[transition-state theory on rev-vdW-DF2//r2SCAN+rVV10] amorphous SiO2 surface with an OH density of 4.1 nm⁻², reaction O-H* + MoCl5 → O-MoCl4* + HCl at a full inhibitor layer of acetic acid (bound by AcOH + OH* → C2H3O2* + H2O; 3.4 per nm²), less one molecule per cell,, 1.45 nm² supercell, gas pressure 10 Pa (remark: not checked against measurements; one patch of a glass that a learned potential made; the slab has a lower form; with estimated vibrations): activation energy for reaction out of the adsorbed state from the Arrhenius equation at 400 °C = 1.22 eV, log10 of the first-order rate constant for reaction of the adsorbed species, in s⁻¹, at 400 °C = 4.1, log10(k_rev/s⁻¹) at 400 °C = 6.9, decadic logarithm of the reaction probability per incident molecule at 400 °C = -6.7